Computed values

When CoCl2* → CoCl* + Cl* on Co-precovered Al/Co-terminated CoAl(110) (17.6 Co/nm²) (slab cell with a surface area of 0.91 nm²) is calculated with rev-vdW-DF2 (remark: the barrier may be too high, as the path starts above the reactants' lowest state), the Co–Cl distance in the transition state, breaking bond is 2.59 Å, the rigid-slab imaginary frequency at the first-order saddle point, given as a positive number is 55 cm⁻¹, the Q_ads^TS (Bader, net) is -0.74 e and the zero-point energy correction to the forward activation energy is -0.02 eV.